1. one-layer-thick 2D WSe2, recoil ejection of Se from the surface, kick 25° from the outward normal at a random open azimuth to the Se atom, which has 3 Se-W bonds to the surface and is outermost, 1.51 nm² cell at 0 K: DFT-r2SCAN mean length of its Se-W bonds to the surface (before the kick) 2.53 Å, pre-kick Bader charge of the kicked Se -0.50 e, mean partial charge from Bader analysis on the tungsten attached to it before momentum transfer 0.99 e